Computed values

Compound & Space group & System & Method & Remark & Result \\
\hline
Ti4TaV3C4 & R3m & - & MS-PBEl & - & density of states within about 0.4 eV of the Fermi level 0.756 states/eV per atom \\
YPd6Sb4 & P-6m2 & - & GAM & - & density of states within about 0.4 eV of the Fermi level 0.469 states/eV per atom \\
La$_8$Sb$_3$SnTe$_4$ & R$\bar{3}$m & $\mathrm{Va_{La}}^{×}$ center (next to 3 Sb and 3 Te), supercell size: 32 atoms & HSE06 & - & density of states within about 0.4 eV of the Fermi level 0.236 states/eV per atom \\
ordered PtS$_{0.75}$Te$_{1.25}$ & P3m1 & $\mathrm{Br_{Te}}$ center (site 2 of 5), substitution level 1/20 & r2SCAN+rVV10 & - & density of states within about 0.4 eV of the Fermi level 0.331 states/eV per atom \\
HfNi$_2$Si$_4$Ti$_3$ & Amm2 & - & SCAN & - & density of states within about 0.4 eV of the Fermi level 0.496 states/eV per atom \\
indium antimonide-IV & Cmcm & - & mBEEF & doubtful & density of states within about 0.4 eV of the Fermi level 0.352 states/eV per atom \\
Zr2Nb2WC5 & Cm & neutral C vacancy (site 2 of 5), 30-atom cell & r²SCAN & - & density of states within about 0.4 eV of the Fermi level 0.293 states/eV per atom \\
Al$_3$InSr$_2$Zn$_4$ & C222 & $\mathrm{Ga_{Zn}}$ center (site 2 of 3), substitution level 1/12 & vdW-DF-cx & - & density of states within about 0.4 eV of the Fermi level 0.353 states/eV per atom \\
Ge$_4$Hf$_5$ & P6$_3$/mcm & $\mathrm{Va_{Ge}}^{×}$ center (8-fold site), supercell size: 36 atoms & TPSS & - & density of states within about 0.4 eV of the Fermi level 0.482 states/eV per atom \\
G-phase Al$_{16}$Ni$_7$Ti$_6$ & - & $\mathrm{Co_{Ni}}$ center (site 1 of 2), substitution level 1/7 & GGA-PBEsol & - & density of states within about 0.4 eV of the Fermi level 0.415 states/eV per atom \\
Cu$_2$MnPt & P4/mmm & $\mathrm{Co_{Pt}}$ center, substitution level 1/8 & r²SCAN & - & density of states within about 0.4 eV of the Fermi level 0.279 states/eV per atom; spin polarisation near the Fermi level -14.42 %; net spin moment of the cell 37.81 μB; largest spin moment on one atom 4.139 μB \\
GeIrSr$_2$ & R3m & $\mathrm{Ni_{Ir}}$ center, 14.3% Ni-doped & GGA-PBEsol & - & density of states within about 0.4 eV of the Fermi level 0.815 states/eV per atom \\